We ran Slack's formula on r²SCAN's elastic constants on PbGe2O6 (P-31m) and found that its Slack-model lattice thermal conductivity κ_L at 300 K is 15.0 W/m·K.